First-principles data

We ran rev-vdW-DF2 on W in place of one Ir atom 3.5 Å below the Si-terminated IrSi(011) surface (axes b < a < c) and found that its W height above the topmost atoms of the clean surface is -3.35 Å, its W offset from the lattice site is 0.17 Å, its distance between W and the closest Si atom is 2.52 Å, its distance between W and the closest Ir atom is 2.67 Å, its net Bader charge of W is 0.61 e and its max. host atom displacement is 0.26 Å.
When a single W-for-Si substitution 3.0 Å under the mixed Co–Si termination of CoSi(100) is calculated with rev-vdW-DF2, the W height above the topmost atoms of the clean surface is -2.95 Å, the W offset from the lattice site is 0.04 Å, the distance between W and the closest Co atom is 2.41 Å, the distance between W and the closest Si atom is 2.69 Å, the net Bader charge of W is 0.72 e and the max. host atom displacement is 0.17 Å.
We ran rev-vdW-DF2 on W in place of one Ru atom 4.2 Å below the Ru(0001) surface and found that its W height above the topmost atoms of the clean surface is -4.18 Å, its W offset from the lattice site is 0.01 Å, its distance between W and the closest Ru atom is 2.66 Å, its net Bader charge of W is 0.80 e and its max. host atom displacement is 0.03 Å.
When substitutional W at the Si site 2.6 Å below the Si-terminated (011) surface of MnP-type RhSi (axes b < a < c) is calculated with rev-vdW-DF2 (remark: a whole plane shifted sideways, so it may depend on the slab's size), the W height above the topmost atoms of the clean surface is -2.29 Å, the W offset from the lattice site is 0.27 Å, the distance between W and the closest Rh atom is 2.38 Å, the distance between W and the closest Si atom is 2.81 Å, the net Bader charge of W is 1.09 e and the max. host atom displacement is 0.46 Å.
We ran rev-vdW-DF2 on the Nb(110) slab with a single W-for-Nb substitution at 4.6 Å depth and found that its W height above the topmost atoms of the clean surface is -4.60 Å, its W offset from the lattice site is 0.02 Å, its distance between W and the closest Nb atom is 2.80 Å, its net Bader charge of W is -0.79 e and its max. host atom displacement is 0.06 Å.
We ran rev-vdW-DF2 on Ni-terminated δ-Ni₂Si(100) with W substituted for one Ni atom 0.7 Å below the surface (axes b < a < c) and found that its W height above the topmost atoms of the clean surface is -0.75 Å, its W offset from the lattice site is 0.54 Å, its distance between W and the closest Ni atom is 2.40 Å, its distance between W and the closest Si atom is 2.46 Å, its net Bader charge of W is 0.43 e and its max. host atom displacement is 1.16 Å.
When W in place of one Pd atom 2.3 Å below the Pd(111) surface is calculated with rev-vdW-DF2, the W height above the topmost atoms of the clean surface is -2.21 Å, the W offset from the lattice site is 0.05 Å, the distance between W and the closest Pd atom is 2.69 Å, the net Bader charge of W is 1.22 e and the max. host atom displacement is 0.05 Å.
When W in place of one Si atom 3.2 Å below the Si-terminated Mo3Si(110) surface is calculated with rev-vdW-DF2, the W height above the topmost atoms of the clean surface is -3.16 Å, the W offset from the lattice site is 0.07 Å, the distance between W and the closest Mo atom is 2.68 Å, the net Bader charge of W is -0.11 e and the max. host atom displacement is 0.09 Å.